First-principles data

We ran PBE+D3(BJ) on SnSeS in P1 ((001) plane strained biaxially by +1%) and found that its reciprocal of the direction-averaged inverse hole effective mass is 0.620 m0, its elastic strain energy is 1.803 meV/atom and its mean in-plane stress σ∥ (positive = tensile) is 1.206 GPa. We ran DFT-LDA on GaAlB2N4 in Cm ((100) plane strained biaxially by -2%) and found that its calculated bandgap energy is 4.0 eV. We ran GGA-PBE on the lanthanum yttrium tantalum oxide LaYTa2O8 in C2 ((001) plane strained biaxially by +0.75%) and found that its V/N is 13 Å^3/atom. We ran PBE+D3(BJ) on the titanium platinum sulfide TiPtS4 in P2/m (at a pressure of 4.5 GPa) and found that its V/N is 17 Å^3/atom. When Nb2Si3C3Sn2 in R3m is calculated with GGA-PBEsol, the electronic DOS in a window of about ±0.2 eV centered on the Fermi energy is 0.568 states/eV per atom. When the zinc oxide ZnO in P4_2/mmc is calculated with DFT-LDA (remark: doubtful), the electronic DOS in a window of about ±0.2 eV centered on the Fermi energy is 0.023 states/eV per atom. We ran RPBE+D3 on GaAlNP in Pmc21 (+1.5% biaxial strain in the (001) plane) and found that its V/N is 16 Å^3/atom. When the tungsten germanide WGe2 in I4/mmm is calculated with GGA-PBE, the electronic DOS in a window of about ±0.2 eV centered on the Fermi energy is 0.297 states/eV per atom and the average Fermi velocity is 4.594 10⁵ m/s. We ran AM05 on sudburyite (PdSb) in P63/mmc and found that its calculated bandgap energy is 0.0 eV. Experiment gives it a band gap of 0 eV (B8_1, a metal, no gap). When rutile SnO2 in P4_2/mnm (uniaxially strained by -1% along [100]) is calculated with PBE+D3, the calculated bandgap energy is 0.9 eV. In experiments on unstrained SnO2 (rutile, P42/mnm), the band gap is 3.5 eV. We ran GGA-PBEsol on a sheet of TiSSe and found that its cell parameter a is 3.410 Å, its average distance from each atom to its closest neighbor is 2.443 Å and its thickness t measured between outermost atomic centres is 2.976 Å. When the indium aluminum antimonide In2AlSb3 in P3m1 is calculated with GGA-PBE, the lowest zone-centre optic mode frequency (negative when imaginary) is 23.34 cm⁻¹. We ran HSE on the lithium platinum hydride Li2PtH4 in I4/mmm and found that its calculated bandgap energy is 2.8 eV. We ran GGA-PBE on the Fe-Co-Ni compound FeCoNi in P3m1 (+2.4% [0001]/[1-100] shear strain) and found that its average distance from each atom to its closest neighbor is 2.498 Å, its minimum first-shell distance around Ni is 2.498 Å and its longest Ni–neighbour distance in the first coordination sphere is 2.528 Å. When Li2TaNbO6 in R-3 is calculated with PW91, the electron effective mass m* is 0.61 m0. When the tantalum titanium carbide Ta3Ti3C4 in P3m1 is calculated with GGA-PBEsol, the ΔEf is -0.6 eV/atom.